Calculated properties

Crystal; Space group; Case; Method; Result; expt.
Co₃GaC; Pm-3m, No. 221; -; r²SCAN; "ρ 8.29 g/cm³; ΔE vs. competing phases 101 meV atom⁻¹; cohesive energy 4.90 eV atom⁻¹; N(E_F) 0.36 per eV per atom"; -
Zr₆CN₂(131) slab; C2/m, No. 12; -; RPBE; ΔE_CO* (RPBE) -3.64 eV; -
Zr₃WN₆; Cmc2₁, No. 36; -; r²SCAN; "vertical energy gap from the conduction band edge to the next band up 0.84 eV; minimum VB1–VB2 splitting over states near the VBM 0.05 eV; m_h* along the lightest direction 0.88 m0; hole effective mass in the heaviest direction 8.86 m0; depth of the highest opposite-spin valence state below the valence band maximum 0.00 eV; energy separation between the highest and second-highest valence bands at the VBM k-point 0.16 eV"; -
CNS₂F₅; P-1, No. 2; -; HSE06; theoretical E_gap 4.45 eV; -
PrNiSi₂; Cmcm, No. 63; -; r²SCAN; "shear modulus 73 GPa; elastic modulus 183 GPa"; -
Zr3AlC2; P-3m1; -; r²SCAN+rVV10; "ρ 5.67 g/cm³; ΔE vs. competing phases 35 meV atom⁻¹; cohesive energy 7.04 eV atom⁻¹; N(E_F) 0.24 per eV per atom"; Zr3AlC2 (P63/mmc): density = 5.77 g/cm³ (theoretical density from lattice parameters)
Zn₃(BO₃)(PO₄); Pna2₁, No. 33; F on the O site; the study of a defect in HSE06 (on r²SCAN's structures); "E_A − E_VBM of the defect (HSE06) 4.06 eV; HSE06 energy separation between the deepest defect level and the nearest band edge 1.11 eV; E_C − E_D of the dopant (HSE06) 1.11 eV"; -
Mn2CoGe; Imm2; (112) surface; r²SCAN; E_surf 1.20 J m-2; -
MnNi12Sb3; P4/mmm; -; r²SCAN; cell volume per atom 12.2 A^3/atom; -
Ca₃BeCo₁₆O₃₂; P1, No. 1; -; r²SCAN+U; heat of formation -1.37 eV atom⁻¹; -
Ga₄SnSb₂Se; I-42m, No. 121; -; r²SCAN; K_0 51 GPa; -
ScCuSi; Pnma, No. 62; -; r²SCAN; lowest antisite pair formation energy 1.59 eV; -
CaSn₂O₃(010) slab; Pnma, No. 62; -; r²SCAN+rVV10; E_surf 0.21 J m-2; -
FeGa₂Se₄; I-4, No. 82; -; r²SCAN; K_0 41 GPa; -
α-Li₂Te₂O₅; -; -; r²SCAN+D4; K_0 31 GPa; -
Sc3CuAl3Si2; P-62m; (10-10) surface; the study of adsorption in HSE06 (starting from r²SCAN's structures); E_ads of CH₃ (HSE06) 0.40 eV; -